Calculated properties

BaPdPtAs$_{2}$ (I4/mmm, no. 139)
functional: r2SCAN
L* (CIELAB colour): 73
CIELAB a*: 3
yellowness (b*): 4
C* value in CIELAB color space: 5

RhAu$_{6}$Zn$_{12}$ (R$\bar{3}$m, no. 166)
functional: r2SCAN
L* (CIELAB colour): 87
CIELAB a*: -2
yellowness (b*): 2
C* value in CIELAB color space: 3

CaLa$_{2}$InO (P4/mmm, no. 123)
functional: r²SCAN+rVV10
L* (CIELAB colour): 77
CIELAB a*: 2
yellowness (b*): 3
C* value in CIELAB color space: 3

YCu$_{2}$In$_{5}$ (Immm, no. 71)
functional: r2SCAN
L* (CIELAB colour): 88
CIELAB a*: -1
yellowness (b*): 2
C* value in CIELAB color space: 2

La$_{2}$Pt$_{15}$Au$_{2}$ (R$\bar{3}$m, no. 166)
functional: r2SCAN
L* (CIELAB colour): 82
CIELAB a*: 1
yellowness (b*): 2
C* value in CIELAB color space: 2

Y2PtIn3 (Pmm2)
functional: r2SCAN
L* (CIELAB colour): 78
CIELAB a*: 2
yellowness (b*): 4
C* value in CIELAB color space: 5

Ti$_{3}$Ni (Pm$\bar{3}$n, no. 223)
functional: r2SCAN
L* (CIELAB colour): 84
CIELAB a*: -4
yellowness (b*): 14
C* value in CIELAB color space: 14

full-Heusler Fe$_{2}$TaGa
functional: r2SCAN
L* (CIELAB colour): 74
CIELAB a*: 1
yellowness (b*): 2
C* value in CIELAB color space: 2

TaNb$_{4}$C$_{4}$ (I4/m, no. 87)
functional: r2SCAN
L* (CIELAB colour): 78
CIELAB a*: 3
yellowness (b*): 0.00
C* value in CIELAB color space: 3

Sc$_{3}$Zr (Imm2, no. 44)
functional: r2SCAN
L* (CIELAB colour): 80
CIELAB a*: 1
yellowness (b*): -2
C* value in CIELAB color space: 2

BaSrPtAl (R3m)
functional: r²SCAN+rVV10
L* (CIELAB colour): 79
CIELAB a*: 4
yellowness (b*): 3
C* value in CIELAB color space: 5

Nd$_{2}$AuP$_{3}$ (Pnma, no. 62)
functional: r2SCAN
L* (CIELAB colour): 73
CIELAB a*: -2
yellowness (b*): -1
C* value in CIELAB color space: 2